Calculated properties

| crystal | space group | theory | remark | heat of formation [eV per atom] |
|---|---|---|---|---|
| NbZrLaO6 | P312 | r²SCAN+D3(BJ)-ATM | - | -3.48 |
| VTa2Si2Ge | Cmmm | PBEsol | - | -0.24 |
| HgNaFrS2 | I-4m2 | PET-MAD-S 1.6+D3(BJ) (machine-learned potential) | - | -1.01 |
| TiWSiGe | Pmm2 | vdW-DF-cx | doubtful: it includes the strain energy of another functional's geometry | -0.25 |
| AlTaTiN | P-6m2 | LDA | - | -1.17 |
| Ca6Se3O2 | C2/m | HSE06 | - | -2.08 |
| TaSi4C5 | Cm | PBEsol | - | 0.57 |
| CuC2NH2Br | P-1 | r²SCAN+D3(BJ) | - | -0.16 |
| PtHfS2Se2 | P-3m1 | r²SCAN+SOC | doubtful: it includes the strain energy of another functional's geometry | -1.13 |
| GeTiO4 | Cmmm | SevenNet-0 (machine-learned potential) | - | -2.36 |
| InCuNiTi | F-43m | AM05 | - | -0.25 |
| Co2TiSi2 | I4/mmm | LDA | - | -0.72 |
| HfSe2Br2 | C2/m | LDA | doubtful: it includes the strain energy of another functional's geometry | -1.27 |
| Ga3RhY3Si2 | P-62m | optB88-vdW | - | -0.80 |
| ZnCaAsF | P4/nmm | PBEsol | - | -1.87 |
| GaCuAg | P-6m2 | r²SCAN-L | - | 0.03 |